DFT results

Calculations on a neutral Na monovacancy (site 2 of 2) in Na2BeGeSe4 (space group No. 82) (32 atoms per supercell) with DFT-PBEsol yield a theoretical largest gap near E_F of 1.823 eV and a theoretical highest occupied to lowest unoccupied eigenvalue gap of 0.000 eV.

With TASK, we obtain for LaBiAl2O6 (space group No. 146) a theoretical largest gap near E_F of 4.711 eV and a theoretical highest occupied to lowest unoccupied eigenvalue gap of 4.711 eV.